First-principles data

Compound  Case  Method  Remark  Result
(110) face of silicon capped with hydrogen atoms  reaction H* + H* → H2(g) (recombinative desorption) at two bonded surface atoms (Si-H and Ge-H), A = 1.25 nm² per surface cell  HSE06-D3(BJ)//r2SCAN+rVV10 with a ωB97M-V cluster correction  r2SCAN+rVV10 missed its lab check on barriers; a higher saddle may lie on the way; other bonds change too; the surface rearranged as it relaxed  activation energy 2.63 eV; barrier for the back reaction of the adsorbed products 0.79 eV
amorphous In-Zn-O with In:Zn = 5:1  In atom (bonded to 5 O; to 6 O without the defect; 2.96 Å from the defect) at an O vacancy holding one H (charge +1; as H on metal; the missing O was bonded to 4 In; nearest metals In at 2.0 Å, In at 2.2 Å, In at 2.8 Å, In at 3.0 Å and In at 3.6 Å)  HSE06 on r2SCAN geometries  such values missed their lab check, which had only other elements; a learned potential made the glass; the sign means little, as η is near 1  QCC C_Q for In-115 394 MHz